| Compound | Case | Functional | Remark | Result |
|---|---|---|---|---|
| Ga2O3 with an amorphous structure | O atom (bonded to 3 Ga; 3.40 Å from the defect) at an O vacancy holding one H (charge +1; as H on metal; the missing O was bonded to 3 Ga; nearest metals Ga at 1.7 Å, Ga at 1.9 Å, Ga at 2.1 Å, Ga at 3.3 Å and Ga at 3.4 Å) | DFT (r2SCAN) | not checked against measurements; a learned potential made the glass; without the cell's charged background, about 0.2 eV higher per unit of positive charge; with the core hole its sign may differ | initial-state O 1s binding-energy shift (relative to its element's mean in the defect-free film) -0.48 eV; initial-state O 1s binding-energy shift (relative to the same atom without the defect) -0.48 eV |
| single Cu adatom at a close-packed step of fcc Co(100) | - | RPBE | the same calculation in r2SCAN+rVV10 missed its lab check on barriers | hopping barrier on the upper terrace 0.385 eV; hopping barrier along the step's foot 0.254 eV; barrier for descending the step by a hop, from its upper edge 0.603 eV; Ehrlich-Schwoebel barrier by a hop (descent saddle less terrace saddle) 0.218 eV; barrier for descending the step by exchange, from its upper edge 0.888 eV; Ehrlich-Schwoebel barrier by exchange (descent saddle less terrace saddle) 0.502 eV |